First-principles data

compound; system; theory; remark; result
Ge dangling bond bonded to two Si atoms and one Ge atom near the interface between SiO2 and fully relaxed Si0.75Ge0.25(001); 1.4 Å into the Si0.75Ge0.25 from interface 1, total charge 0, reaction: Ge• + H2O → Ge-OH + H; LC-ωPBE + transition-state theory with a kT/h prefactor; "one path at one site in one model; the bonds that change differ from those named; the released atom ends up bonded, not free; more than one step, with one saddle converged; not checked against measurements"; "log10 of the ZPE-corrected forward rate constant in s⁻¹ at 125 °C -8.4; log10 of the ZPE-corrected forward rate constant in s⁻¹ at 400 °C 0.5"
Si dangling bond bonded to two O atoms and one Si atom near the interface between SiO2 and Si(111); 1.4 Å into the amorphous SiO2 from interface 1, total charge 0, reaction: Si-H → bare Si + H in a nearby bond; HISS + transition-state theory with a kT/h prefactor; "one path at one site in one model; the same calculation in HSE06 missed its lab check"; "log10 of the ZPE-corrected forward rate constant in s⁻¹ at 125 °C -33.7; log10 of the ZPE-corrected forward rate constant in s⁻¹ at 400 °C -14.4"
O monovacancy near the interface of ZnO(11-20) capped with amorphous Al2O3; 5.3 Å into the amorphous Al2O3 from interface 1, total charge 0, reaction: the O vacancy + H2 → 2 H on its cations; r2SCAN + transition-state theory with a kT/h prefactor; "one path at one site in one model; not checked against measurements"; "log10 of the ZPE-corrected forward rate constant in s⁻¹ at 125 °C 5.6; log10 of the ZPE-corrected forward rate constant in s⁻¹ at 400 °C 8.8; zero-point-corrected log10 of the reverse reaction rate in s⁻¹ at 125 °C -9.0; zero-point-corrected log10 of the reverse reaction rate in s⁻¹ at 400 °C 0.2"
N-Ga3 dangling bond near the polar Al0.25Ga0.75N/Si3N4 interfaces; 0.9 Å into the Al0.25Ga0.75N from interface 2, the N face, (000-1), of Al0.25Ga0.75N against Si3N4, total charge 0, reaction: N-H → bare N + H on a nearby anion; r2SCAN + transition-state theory with a kT/h prefactor; "one path at one site in one model; not checked against measurements"; "log10 of the ZPE-corrected forward rate constant in s⁻¹ at 125 °C 9.5; log10 of the ZPE-corrected forward rate constant in s⁻¹ at 400 °C 11.1; zero-point-corrected log10 of the reverse reaction rate in s⁻¹ at 125 °C 10.7; zero-point-corrected log10 of the reverse reaction rate in s⁻¹ at 400 °C 11.8"